formula	space group	case	theory	remark	result
ZrTa5Mo6	C2/m	neutral molybdenum-site vacancy (V_Mo) (14-fold site), calculated in a cell of 24 atoms	GGA-PBEsol	doubtful: it relaxed to a cell whose proportions differ from the given one's by over 8%	electronic density of states near the Fermi level (within about 0.4 eV) 0.937 states/eV per atom
ZnNi2Se4	I4_1/amd	indium substituting for zinc (In_Zn), site fraction 1/4	r²SCAN	-	electronic density of states near the Fermi level (within about 0.4 eV) 0.626 states/eV per atom
MgTi2O4	R3m	sulfur substituting for oxygen (S_O) (site 4 of 4), site fraction 1/16	BEEF-vdW	-	electronic density of states near the Fermi level (within about 0.4 eV) 0.526 states/eV per atom
ZnCuW2S8	C2	-	r2SCAN+rVV10	-	electronic density of states near the Fermi level (within about 0.4 eV) 0.318 states/eV per atom; E_mix (ref. ZnWS4 and CuWS4, both C2/c) 5.817 meV atom⁻¹
La2Y2Al3Ga	P-4m2	-	r²SCAN	-	electronic density of states near the Fermi level (within about 0.4 eV) 0.413 states/eV per atom; E_mix (ref. LaYAl2 and LaYGa2, both Fm-3m) 6.113 meV atom⁻¹
TiCo2NiSi5	P3m1	neutral Si vacancy (site 5 of 5), 36-atom cell	r²SCAN	-	electronic density of states near the Fermi level (within about 0.4 eV) 0.349 states/eV per atom
Cr3Au5	Cmmm	-	GGA-PBEsol	not the ground state	electronic density of states near the Fermi level (within about 0.4 eV) 0.838 states/eV per atom; spin polarization ratio near the Fermi energy 42.66 %; polycrystalline shear modulus in the Voigt-Reuss-Hill approximation 34.67 GPa; E_Hill 95.97 GPa; maximum site-projected spin moment 3.680 μ_B; polycrystalline Poisson's ratio ν (Hill average) 0.384
Mg3La4Ge	P4/mmm	lead substituting for magnesium (Pb_Mg) (14-fold site), site fraction 1/12	r²SCAN	-	electronic density of states near the Fermi level (within about 0.4 eV) 0.872 states/eV per atom
Nb4AlSiC2	P-6m2	indium substituting for silicon (In_Si), site fraction 1/4	vdW-DF2	-	electronic density of states near the Fermi level (within about 0.4 eV) 0.422 states/eV per atom
Mn5FeCo6	Cmmm	-	r2SCAN+rVV10	-	electronic density of states near the Fermi level (within about 0.4 eV) 0.730 states/eV per atom; spin polarization ratio near the Fermi energy 60.85 %; maximum site-projected spin moment 3.119 μ_B
CdRh4Zn2Ge	P4/mmm	-	GGA-PBEsol	-	electronic density of states near the Fermi level (within about 0.4 eV) 0.371 states/eV per atom
Hf6C5	R-3m	neutral hafnium-site vacancy (V_Hf) (site 3 of 3), calculated in a cell of 33 atoms	GGA-PBEsol	-	electronic density of states near the Fermi level (within about 0.4 eV) 0.335 states/eV per atom
NiCu8Al3	C2	-	r2SCAN+SOC	-	electronic density of states near the Fermi level (within about 0.4 eV) 0.339 states/eV per atom
Y5Ge3	P6_3/mcm	scandium substituting for germanium (Sc_Ge), with 8.33% scandium	HSE	-	electronic density of states near the Fermi level (within about 0.4 eV) 0.536 states/eV per atom
Hf2RuSi2	C2/m	neutral hafnium-site vacancy (V_Hf) (15-fold site), calculated in a cell of 30 atoms	optB88-vdW	-	electronic density of states near the Fermi level (within about 0.4 eV) 0.516 states/eV per atom
Ag4PdSn	C2	-	AM05	-	electronic density of states near the Fermi level (within about 0.4 eV) 0.290 states/eV per atom